Computed values

crystal & space group & system & lab value & theory & result \\
\hline
wurtzite AlAs & P63mc & -1% uniaxial strain along [0001] & unstrained AlAs (F-43m): smallest direct gap 3.02 eV & PBE0@PBE & computed minimum direct band gap 3.062 eV \\
zinc-blende SiGe & F-43m & +1% uniaxial strain along [001] & - & hybrid DFT (HSE06) & computed minimum direct band gap 2.473 eV; harmonic mean of the directional hole effective masses 0.170 m₀; strain-induced change in total energy 1.097 meV per atom; uniaxial stress (tension positive) 1.246 GPa \\